Computed values

1. Pt₃In₈ (Pm3̄m): r2SCAN+rVV10 density 9.98 g/cm³, energy above competing phases 43 meV/atom, cohesive energy 4.03 eV/atom, states at Fermi level 0.39 per eV per atom
2. zavaritskite (BiOF) (P4/nmm): HSE06 calculated band gap 4.55 eV; vs experiment: band gap = 3.6 eV (matlockite (PbFCl) type)
3. BiCdO₂Cl (P2₁/m): HSE06 calculated least direct gap 4.17 eV
4. Er₂Ni₂Ga (Immm): r2SCAN (remark: 4f moments left out) net moment 0.00 μB/atom
5. A-type Sc₂O₃, spin polarization neglected: HSE06+D3 energy of formation -3.70 eV/atom; vs experiment: Sc2O3 (cubic, Ia-3): formation enthalpy = -1909 kJ/mol, or -3.957 eV/atom
6. Rb₂RaH₄ (I4̄2d): r2SCAN density 4.22 g/cm³, energy above competing phases 21 meV/atom, cohesive energy 2.11 eV/atom
7. ballistically displaced Zn in GaP subjected to −2.5% strain: PBEsol Born-Oppenheimer dynamics with relativistic knock-on kinematics least electron energy that displaces 168 keV
8. CaIr₂B₂ (Fddd), (111) slab: PET-MAD adsorption energy of whole N2 by a learned potential, which relaxed the structures -0.55 eV
9. Ca₃Mg₃AlSi₂ (P6̄2m), (112̄1) slab: r2SCAN (remark: on the CaSi side of (11−21), with the saddle 0.13 eV below the gas) barrier to splitting gaseous H2 in r2SCAN 0.00 eV
10. GaAs with a GaP content of 40% and beryllium doping of 10^17.9 cm⁻³, for a growth temperature of 900 °C and an anion share of 0.4: r2SCAN log10 of the holes per cm³ 17.83, supersaturation -1.09 eV
11. TmAgPo₂ (P4̄2₁m): r2SCAN+rVV10 energy of formation -0.77 eV/atom
12. CaThSc₂Si₂ (P4/nmm): r2SCAN net moment 0.00 μB/atom
13. La₂Ni₂Zn (Immm): r2SCAN calculated band gap 0.00 eV
14. BaPtGe (P2₁3), (110) slab: r2SCAN surface energy 0.84 J/m2
15. BaIr₂Ga₂ (P4/nmm), (102) slab: PBE work function 3.56 eV
16. NaYSi (Cmcm), (010) slab: r2SCAN+rVV10 surface energy 0.29 J/m2